formula, case, functional, remark, result
N₂O adsorbed on the (111) surface of Rh precovered with 2.5 Me-amd per nm², "1.57 nm² cell, Me-amd: N,N'-dimethylacetamidinate", RPBE//rev-vdW-DF2, the same calculation in rev-vdW-DF2 missed its lab check on clean surfaces, "surface binding energy of the adsorbate, E_b (negative if bound) 0.22 eV"
gas-phase ligand exchange between WBr₅ and AlI₃ to form WBr₄I and AlBrI₂, -, collision-limit rate theory on PBE0-D3(BJ)//ωB97X-D3(BJ), "not checked against measurements; no saddle was found, and the real rate may be far lower; strong spin-orbit coupling is left out", upper-bound log₁₀[k_∞(100 °C)/(cm³ molec⁻¹ s⁻¹)] -9.9; upper-bound log₁₀[k_∞(200 °C)/(cm³ molec⁻¹ s⁻¹)] -9.8; upper-bound log₁₀[k_∞(300 °C)/(cm³ molec⁻¹ s⁻¹)] -9.8; upper-bound log₁₀[k_∞(400 °C)/(cm³ molec⁻¹ s⁻¹)] -9.7
amorphous InGaZnO4 of low density (5.24 g/cm³), "O atom (bonded to 1 In and 2 Zn; 2.15 Å from the defect) at interstitial H (charge +1; as a hydroxyl; nearest metals Zn at 2.5 Å, In at 2.7 Å, Zn at 3.0 Å, Zn at 3.1 Å and Ga at 3.4 Å)", HSE06 on r2SCAN geometries, "such values missed their lab check; a learned potential made the glass; includes a lasting rearrangement of the glass; the sign means little, as η is near 1", ¹⁷O QCC (C_Q) -2.59 MHz
interstitial La in amorphous ZrSiO₄, Fermi level in the centre of the gap, HSE06 on r2SCAN geometries, not checked against measurements; a learned potential made the glass, charge state with the lowest formation energy 3 e